With DFT (PBE), we obtain for FeSi-type manganese silicide(001) surface (9.0 Å slab) a density of states within about 0.2 eV of the Fermi level of 0.553 states/eV per atom, a spin polarisation near the Fermi level of -35.17 % and a largest spin moment on one atom of 2.669 μB. Calculations on CsCl-type MnPd(110) surface (13.0 Å slab) with LDA (VWN) (remark: not the ground state) yield a density of states within about 0.2 eV of the Fermi level of 0.539 states/eV per atom, a spin polarisation near the Fermi level of -39.97 % and a largest spin moment on one atom of 3.969 μB. With r2SCAN meta-GGA, we obtain for LuNi4P2(001) surface [#136] (8.9 Å slab) a density of states within about 0.2 eV of the Fermi level of 0.706 states/eV per atom. With DFT (PBEsol), we obtain for FeCoNi [#156] a density of states within about 0.2 eV of the Fermi level of 1.260 states/eV per atom, a mean Fermi velocity of 2.417 10⁵ m/s, a spin polarisation near the Fermi level of -61.47 % and a largest spin moment on one atom of 2.347 μB.